DFT results

Formula & System & Theory & Remark & Nuclear quadrupole interaction constant C_Q(¹¹⁵In) [MHz] & Electric-field-gradient (EFG) asymmetry η \\
\hline
amorphous InGaZnO₄ & In atom (bonded to 5 O at 2.05 to 2.25 Å), quenched structure 5, no defects & DFT-r2SCAN & such values missed their lab check, which had only other elements; a learned potential made the glass & -177 & 0.21 \\